amorphous phase of In-Ga-Zn-O with 1:3:6 cation stoichiometry, O atom (of a hydroxyl; neighbours Zn at 1.98 Å (which has 4 O), Zn at 2.15 Å (5 O), In at 2.33 Å (6 O); H at 0.983 Å; 0.98 Å from the defect) at interstitial H (charge +1; as a hydroxyl; nearest metals Zn at 2.4 Å, Zn at 2.4 Å, Zn at 2.5 Å, In at 2.8 Å and Ga at 2.8 Å), 1 eV broadening, energy scale calibrated to ZnO's measured peak; r2SCAN with a full core hole (remark: such values missed their lab check; a learned potential made the glass; includes a lasting rearrangement of the glass); onset of the O K-edge absorption (where the cross-section reaches 0.25 Mb) 533.61 eV; centroid of the O K-edge absorption (over 528 to 548 eV) 539.22 eV; peak energy of the O K-edge absorption (1st of 2 peaks) 536.4 eV; peak energy of the O K-edge absorption (2nd of 2 peaks) 539.1 eV
amorphous InGaO_x (In/Ga = 1/2), O atom (neighbours Ga at 1.84 Å (which has 4 O), Ga at 1.90 Å (4 O), In at 2.11 Å (5 O); 2.45 Å from the defect) at an O vacancy (charge +2; the missing O was bonded to 2 In and 2 Ga; nearest metals Ga at 2.3 Å, In at 2.4 Å, Ga at 2.4 Å, In at 2.4 Å and Ga at 3.3 Å), 1 eV broadening, energy scale calibrated to ZnO's measured peak; r2SCAN with half a core hole (remark: such values missed their lab check; a learned potential made the glass); onset of the O K-edge absorption (where the cross-section reaches 0.25 Mb) 532.16 eV; centroid of the O K-edge absorption (over 528 to 548 eV) 538.91 eV; peak energy of the O K-edge absorption (1st of 3 peaks) 533.7 eV; peak energy of the O K-edge absorption (2nd of 3 peaks) 536.9 eV; peak energy of the O K-edge absorption (3rd of 3 peaks) 539.7 eV
amorphous phase of In-Ga-Zn-O with 2:3:1 cation stoichiometry, O atom (neighbours Zn at 1.96 Å (which has 4 O), In at 2.06 Å (5 O), In at 2.10 Å (5 O); 2.63 Å from the defect) at an O vacancy (charge 0; the missing O was bonded to 2 Ga and 1 Zn; nearest metals Ga at 1.5 Å, Zn at 1.8 Å, In at 2.5 Å, Ga at 3.0 Å and Zn at 3.2 Å), 1 eV broadening, energy scale calibrated to ZnO's measured peak; LAK with a full core hole on r2SCAN geometries (remark: such values missed their lab check; a learned potential made the glass); onset of the O K-edge absorption (where the cross-section reaches 0.25 Mb) 530.90 eV; centroid of the O K-edge absorption (over 528 to 548 eV) 538.52 eV; peak energy of the O K-edge absorption (1st of 3 peaks) 533.1 eV; peak energy of the O K-edge absorption (2nd of 3 peaks) 537.0 eV; peak energy of the O K-edge absorption (3rd of 3 peaks) 539.8 eV
amorphous In-Ga oxide (In:Ga = 2:1), O atom (of a hydroxyl; neighbours In at 2.19 Å (which has 6 O), In at 2.34 Å (6 O), In at 2.49 Å (6 O); H at 0.979 Å; 0.98 Å from the defect) at interstitial H (charge +1; as a hydroxyl; nearest metals In at 2.5 Å, In at 2.7 Å, In at 2.7 Å, In at 2.8 Å and In at 2.9 Å), 1 eV broadening, energy scale calibrated to ZnO's measured peak; r2SCAN with a full core hole (remark: such values missed their lab check; a learned potential made the glass); onset of the O K-edge absorption (where the cross-section reaches 0.25 Mb) 532.76 eV; centroid of the O K-edge absorption (over 528 to 548 eV) 539.16 eV; peak energy of the O K-edge absorption (1st of 3 peaks) 534.3 eV; peak energy of the O K-edge absorption (2nd of 3 peaks) 536.3 eV; peak energy of the O K-edge absorption (3rd of 3 peaks) 538.5 eV
amorphous Ga-Zn oxide (Ga:Zn = 1:2), O atom (neighbours Ga at 1.82 Å (which has 4 O), Zn at 1.94 Å (4 O), Zn at 1.96 Å (4 O)), defect-free, quenched sample 4, 1 eV broadening, energy scale calibrated to ZnO's measured peak; LAK with a full core hole on r2SCAN geometries (remark: such values missed their lab check; a learned potential made the glass); onset of the O K-edge absorption (where the cross-section reaches 0.25 Mb) 531.80 eV; centroid of the O K-edge absorption (over 528 to 548 eV) 538.59 eV; peak energy of the O K-edge absorption (1st of 3 peaks) 534.0 eV; peak energy of the O K-edge absorption (2nd of 3 peaks) 538.8 eV; peak energy of the O K-edge absorption (3rd of 3 peaks) 541.9 eV
amorphous phase of In-Ga-Zn-O with 1:4:1 cation stoichiometry, O atom (neighbours Zn at 1.95 Å (which has 5 O), Zn at 1.97 Å (4 O), Zn at 2.09 Å (4 O), In at 2.12 Å (5 O)), defect-free, quenched sample 4, 1 eV broadening, energy scale calibrated to ZnO's measured peak; r2SCAN with a full core hole (remark: such values missed their lab check; a learned potential made the glass); onset of the O K-edge absorption (where the cross-section reaches 0.25 Mb) 531.93 eV; centroid of the O K-edge absorption (over 528 to 548 eV) 538.79 eV; peak energy of the O K-edge absorption (1st of 4 peaks) 534.0 eV; peak energy of the O K-edge absorption (2nd of 4 peaks) 537.8 eV; peak energy of the O K-edge absorption (3rd of 4 peaks) 540.8 eV; peak energy of the O K-edge absorption (4th of 4 peaks) 542.5 eV
amorphous In-Zn oxide (In:Zn = 1:2), O atom (neighbours Zn at 1.99 Å (which has 4 O), In at 2.09 Å (5 O), In at 2.18 Å (6 O)), defect-free, quenched sample 1, 1 eV broadening, energy scale calibrated to ZnO's measured peak; r2SCAN with half a core hole (remark: such values missed their lab check; a learned potential made the glass); onset of the O K-edge absorption (where the cross-section reaches 0.25 Mb) 531.05 eV; centroid of the O K-edge absorption (over 528 to 548 eV) 538.25 eV; peak energy of the O K-edge absorption (1st of 3 peaks) 534.6 eV; peak energy of the O K-edge absorption (2nd of 3 peaks) 538.7 eV; peak energy of the O K-edge absorption (3rd of 3 peaks) 546.2 eV
amorphous Ga-Zn oxide (Ga:Zn = 2:1), O atom (neighbours Ga at 1.85 Å (which has 4 O), Ga at 1.87 Å (4 O), Ga at 2.20 Å (5 O), Zn at 2.28 Å (6 O)), defect-free, quenched sample 1, 1 eV broadening, energy scale calibrated to ZnO's measured peak; LAK with a full core hole on r2SCAN geometries (remark: such values missed their lab check; a learned potential made the glass); onset of the O K-edge absorption (where the cross-section reaches 0.25 Mb) 532.61 eV; centroid of the O K-edge absorption (over 528 to 548 eV) 538.63 eV; peak energy of the O K-edge absorption (the only peak) 534.8 eV
amorphous InZnO_x (In/Zn = 5/1), O atom (neighbours In at 2.22 Å (which has 6 O), In at 2.22 Å (5 O), In at 2.25 Å (6 O), In at 2.29 Å (5 O); 2.43 Å from the defect) at an O vacancy (charge +2; the missing O was bonded to 3 In; nearest metals In at 2.3 Å, In at 2.4 Å, In at 2.4 Å, In at 3.2 Å and In at 3.5 Å), 1 eV broadening, energy scale calibrated to ZnO's measured peak; LAK with a full core hole on r2SCAN geometries (remark: such values missed their lab check; a learned potential made the glass); onset of the O K-edge absorption (where the cross-section reaches 0.25 Mb) 531.17 eV; centroid of the O K-edge absorption (over 528 to 548 eV) 538.20 eV; peak energy of the O K-edge absorption (1st of 3 peaks) 532.5 eV; peak energy of the O K-edge absorption (2nd of 3 peaks) 538.6 eV; peak energy of the O K-edge absorption (3rd of 3 peaks) 540.7 eV
amorphous phase of In-Ga-Zn-O with 1:1:2 cation stoichiometry, O atom (neighbours Zn at 1.92 Å (which has 4 O), Zn at 1.97 Å (4 O), Zn at 2.01 Å (4 O), In at 2.29 Å (6 O)), defect-free, quenched sample 6, 1 eV broadening, energy scale calibrated to ZnO's measured peak; LAK with a full core hole on r2SCAN geometries (remark: such values missed their lab check; a learned potential made the glass); onset of the O K-edge absorption (where the cross-section reaches 0.25 Mb) 531.73 eV; centroid of the O K-edge absorption (over 528 to 548 eV) 538.64 eV; peak energy of the O K-edge absorption (1st of 2 peaks) 534.2 eV; peak energy of the O K-edge absorption (2nd of 2 peaks) 537.2 eV
amorphous phase of In-Ga-Zn-O with 1:2:1 cation stoichiometry, O atom (neighbours Ga at 1.82 Å (which has 4 O), Ga at 1.85 Å (4 O), In at 2.30 Å (4 O); 3.62 Å from the defect) at an O vacancy (charge 0; the missing O was bonded to 1 In and 3 Ga; nearest metals Ga at 1.4 Å, In at 2.0 Å, Ga at 2.3 Å, Ga at 2.6 Å and Ga at 3.5 Å), 1 eV broadening, energy scale calibrated to ZnO's measured peak; r2SCAN with half a core hole (remark: such values missed their lab check; a learned potential made the glass); onset of the O K-edge absorption (where the cross-section reaches 0.25 Mb) 531.80 eV; centroid of the O K-edge absorption (over 528 to 548 eV) 538.92 eV; peak energy of the O K-edge absorption (1st of 4 peaks) 533.5 eV; peak energy of the O K-edge absorption (2nd of 4 peaks) 536.2 eV; peak energy of the O K-edge absorption (3rd of 4 peaks) 539.3 eV; peak energy of the O K-edge absorption (4th of 4 peaks) 547.4 eV
amorphous InGaO_x (In/Ga = 3/1), mean spectrum of 8 random O atoms, defect-free, quenched sample 6, 1 eV broadening, energy scale calibrated to ZnO's measured peak; LAK with a full core hole on r2SCAN geometries (remark: such values missed their lab check; a learned potential made the glass); onset of the O K-edge absorption (where the cross-section reaches 0.25 Mb) 531.68 eV; centroid of the O K-edge absorption (over 528 to 548 eV) 538.47 eV; peak energy of the O K-edge absorption (1st of 2 peaks) 533.9 eV; peak energy of the O K-edge absorption (2nd of 2 peaks) 537.4 eV